Calculated properties

Q: What does r²SCAN give for TaNiIr2 (space group P4/mmm)?
A: The Ta 5d electron count per atom (filled states) is 3.9, the band center ε_5d − E_F of occupied Ta states is -4.01 eV, the Ni 3d electron count per atom (filled states) is 8.8, the band center ε_3d − E_F of occupied Ni states is -2.31 eV, the Ir 5d electron count per atom (filled states) is 8.0 and the band center ε_5d − E_F of occupied Ir states is -3.65 eV.

Task: estimate the r²SCAN result for monoclinic Pt₂GaSn (space group No. 11).
Answer: Sn 5s electron count per atom (filled states) 1.4, band center ε_5s − E_F of occupied Sn states -7.76 eV, Sn 5p electron count per atom (filled states) 2.4 and band center ε_5p − E_F of occupied Sn states -3.99 eV

Task: estimate the r²SCAN+rVV10 result for monoclinic C₆H₈KN₅O₂ (space group No. 15).
Answer: N 2p electron count per atom (filled states) 3.4, centre of gravity of the occupied N 2p states with respect to the top of the valence band -3.20 eV, H 1s electron count per atom (filled states) 0.5 and centre of gravity of the occupied H 1s states with respect to the top of the valence band -5.48 eV

Q: What does r²SCAN give for tetragonal ZrPd₇Ge₂ (space group No. 139)?
A: The Ge 4p electron count per atom (filled states) is 2.8 and the band center ε_4p − E_F of occupied Ge states is -4.29 eV.

Task: estimate the r²SCAN+rVV10 result for triclinic Cd(CH₄N₂S)₂(SCN)₂ (space group No. 2).
Answer: H 1s electron count per atom (filled states) 0.5, centre of gravity of the occupied H 1s states with respect to the top of the valence band -8.11 eV, S 3p electron count per atom (filled states) 4.4 and centre of gravity of the occupied S 3p states with respect to the top of the valence band -1.77 eV

Task: estimate the r²SCAN+rVV10 result for K2AgRhCl6 (space group P-3m1).
Answer: K 3p electron count per atom (filled states) 6.0, centre of gravity of the occupied K 3p states with respect to the top of the valence band -12.87 eV, Ag 4d electron count per atom (filled states) 9.9, centre of gravity of the occupied Ag 4d states with respect to the top of the valence band -1.87 eV, Rh 4d electron count per atom (filled states) 7.6 and centre of gravity of the occupied Rh 4d states with respect to the top of the valence band -2.38 eV

Q: What does r²SCAN give for tetragonal Ti₁₂CoIn₃ (space group No. 123)?
A: The In 5p electron count per atom (filled states) is 2.9 and the band center ε_5p − E_F of occupied In states is -2.45 eV.

Q: What does r²SCAN+rVV10 give for KScGeS4 (space group P21/m)?
A: The S 3p electron count per atom (filled states) is 4.7 and the centre of gravity of the occupied S 3p states with respect to the top of the valence band is -2.26 eV.

Q: What does r²SCAN give for triclinic AuTc(PO₄)₂ (space group No. 2)?
A: The O 2p electron count per atom (filled states) is 5.0 and the centre of gravity of the occupied O 2p states with respect to the top of the valence band is -4.44 eV.

Q: What does r²SCAN give for rhombohedral AgZn₆Ga₁₂ (space group No. 148)?
A: The Ga 4p electron count per atom (filled states) is 2.3 and the band center ε_4p − E_F of occupied Ga states is -3.87 eV.

Q: What does r²SCAN give for monoclinic Y₃ZnGe₃ (space group No. 12)?
A: The Y 4d electron count per atom (filled states) is 2.2, the band center ε_4d − E_F of occupied Y states is -2.24 eV, the Zn 3d electron count per atom (filled states) is 9.9, the band center ε_3d − E_F of occupied Zn states is -7.83 eV, the Ge 4s electron count per atom (filled states) is 1.4 and the band center ε_4s − E_F of occupied Ge states is -8.87 eV.

Task: estimate the r²SCAN result for cubic CaSc₃Fe (space group No. 221).
Answer: Sc 3d electron count per atom (filled states) 1.9, band center ε_3d − E_F of occupied Sc states -1.41 eV, Fe 3d electron count per atom (filled states) 7.1 and band center ε_3d − E_F of occupied Fe states -1.78 eV

Q: What does r²SCAN give for orthorhombic MoO₃ (space group No. 33)?
A: The Mo 4d electron count per atom (filled states) is 3.3, the centre of gravity of the occupied Mo 4d states with respect to the top of the valence band is -4.11 eV, the O 2p electron count per atom (filled states) is 4.7 and the centre of gravity of the occupied O 2p states with respect to the top of the valence band is -2.44 eV.

Task: estimate the r²SCAN+rVV10 result for monoclinic La₄RuSe₂S (space group No. 10).
Answer: La 5d electron count per atom (filled states) 2.0, band center ε_5d − E_F of occupied La states -2.92 eV, La 4f electron count per atom (filled states) 0.2, band center ε_4f − E_F of occupied La states -2.22 eV, Ru 4d electron count per atom (filled states) 7.4 and band center ε_4d − E_F of occupied Ru states -1.97 eV

Q: What does r²SCAN+rVV10 give for monoclinic CsRbSnSe₃ (space group No. 12)?
A: The Cs 5p electron count per atom (filled states) is 6.0, the centre of gravity of the occupied Cs 5p states with respect to the top of the valence band is -7.59 eV, the Rb 4p electron count per atom (filled states) is 6.0, the centre of gravity of the occupied Rb 4p states with respect to the top of the valence band is -10.12 eV, the Sn 5s electron count per atom (filled states) is 1.2 and the centre of gravity of the occupied Sn 5s states with respect to the top of the valence band is -7.50 eV.

Task: estimate the r²SCAN result for MgPd6Au5 (space group Immm).
Answer: Pd 4d electron count per atom (filled states) 9.5, band center ε_4d − E_F of occupied Pd states -2.09 eV, Au 5d electron count per atom (filled states) 9.7 and band center ε_5d − E_F of occupied Au states -3.97 eV

Q: What does r²SCAN give for tetragonal TiRu₃Ga₂ (space group No. 123)?
A: The Ga 4p electron count per atom (filled states) is 2.1 and the band center ε_4p − E_F of occupied Ga states is -3.78 eV.

Task: estimate the r²SCAN+U result for MgV4O8F4 (space group P1).
Answer: V 3d electron count per atom (filled states) 2.9, centre of gravity of the occupied V 3d states with respect to the top of the valence band -4.19 eV, O 2p electron count per atom (filled states) 4.8, centre of gravity of the occupied O 2p states with respect to the top of the valence band -3.59 eV, F 2p electron count per atom (filled states) 5.6 and centre of gravity of the occupied F 2p states with respect to the top of the valence band -4.28 eV

Q: What does r²SCAN give for BaMg3Rh2 (space group Cmcm)?
A: The Ba 5p electron count per atom (filled states) is 6.0, the band center ε_5p − E_F of occupied Ba states is -13.88 eV, the Rh 4d electron count per atom (filled states) is 9.0 and the band center ε_4d − E_F of occupied Rh states is -1.76 eV.

Task: estimate the r²SCAN result for tetragonal LaYSi (space group No. 129).
Answer: La 5d electron count per atom (filled states) 2.1, band center ε_5d − E_F of occupied La states -1.65 eV, La 4f electron count per atom (filled states) 0.1, band center ε_4f − E_F of occupied La states -1.33 eV, Y 4d electron count per atom (filled states) 2.1 and band center ε_4d − E_F of occupied Y states -1.85 eV

Task: estimate the r²SCAN+rVV10 result for rhombohedral C₈H₁₂FeK₂N₁₂ (space group No. 148).
Answer: K 3p electron count per atom (filled states) 6.0, centre of gravity of the occupied K 3p states with respect to the top of the valence band -12.35 eV, Fe 3d electron count per atom (filled states) 6.8, centre of gravity of the occupied Fe 3d states with respect to the top of the valence band -1.31 eV, C 2p electron count per atom (filled states) 2.3 and centre of gravity of the occupied C 2p states with respect to the top of the valence band -4.34 eV

Q: What does r²SCAN give for MgIn2Ga2 (space group P4/mbm)?
A: The In 5s electron count per atom (filled states) is 1.2, the band center ε_5s − E_F of occupied In states is -4.73 eV, the In 5p electron count per atom (filled states) is 1.9, the band center ε_5p − E_F of occupied In states is -3.64 eV, the Ga 4s electron count per atom (filled states) is 1.3 and the band center ε_4s − E_F of occupied Ga states is -5.89 eV.

Task: estimate the r²SCAN result for Ba3ZrIr2O9 (space group P63/mmc).
Answer: O 2p electron count per atom (filled states) 5.0 and band center ε_2p − E_F of occupied O states -3.94 eV

Q: What does r²SCAN give for tetragonal SrIn₂Ga (space group No. 129)?
A: The In 5s electron count per atom (filled states) is 1.3, the band center ε_5s − E_F of occupied In states is -5.30 eV, the In 5p electron count per atom (filled states) is 2.1, the band center ε_5p − E_F of occupied In states is -2.84 eV, the Ga 4s electron count per atom (filled states) is 1.2 and the band center ε_4s − E_F of occupied Ga states is -6.44 eV.